ordered SrMg0.5Cd1.5SbBi [Cm] by HSE06 -> shortest center-to-vertex distance in the Sr coordination polyhedron 3.369 Å, maximum first-shell Sr–neighbour separation r_max 3.430 Å
Sr2ZrBiO6 [P21/c] by r²SCAN -> shortest center-to-vertex distance in the Sr coordination polyhedron 2.509 Å, maximum first-shell Sr–neighbour separation r_max 2.973 Å